| Crystal | System | Theory | Remark | Energy of the defect at the boundary minus that of the same defect in bulk Al3Sc [eV] |
|---|---|---|---|---|
| diffusion of the pair of substitutional W and a vacancy on Al sites along the coincidence interface of Al3Sc(111) with O-terminated α-quartz SiO2(0001) | 3:4 lattice match, 30° rotation, strains of 1.7% and 1.7% in SiO2 | DFT (r2SCAN) | this method missed its lab check; an idealized interface; the defect's lowest form includes an antisite, and might come apart; a lower structure may exist | -2.54 |
| diffusion of the pair of substitutional In and a vacancy on Al sites along the Σ5 (210)[001] symmetric tilt grain boundary in L12 Al3Sc | - | RPBE | not checked against measurements | -1.17 |